Task: estimate the r²SCAN result for Li2SiAs2 [P-4m2, No. 115].
Answer: formation energy -0.3 eV/atom

Q: What does PBEsol give for Ho2MgTiO6 [P21/c, No. 14]?
A: The formation energy is -3.4 eV/atom.

Q: What does r²SCAN give for LiDyPb2 [P4/mmm]?
A: The formation energy is -0.4 eV/atom.

Q: What does r²SCAN+rVV10 give for Hf3Hg2B4 [P-3m1, No. 164]?
A: The formation energy is -0.8 eV/atom.

Task: estimate the r²SCAN result for CaHf2SeS3 [Pm, No. 6].
Answer: formation energy -1.9 eV/atom

Task: estimate the r²SCAN result for Ra3BaAs2 [P-3m1, No. 164].
Answer: formation energy -1.0 eV/atom

Task: estimate the r²SCAN+rVV10 result for Na4Al3BS8 [C2, No. 5].
Answer: formation energy -1.3 eV/atom

Q: What does r²SCAN+rVV10 give for USb2O6 [P-3m1, No. 164]?
A: The formation energy is -2.1 eV/atom.